Calculated properties

Calculations on MgNi₂In₂ (Pmmn, orthorhombic) with r2SCAN yield a plasma frequency of 5.83 eV, a rms Fermi velocity of 6.57 ×10⁵ m/s, a resistivity times mean free path of 9.92 ×10⁻¹⁶ Ω m², a lowest plasma frequency of 5.21 eV, a highest plasma frequency of 6.35 eV and a resistivity times mean free path along best axis of 8.35 ×10⁻¹⁶ Ω m².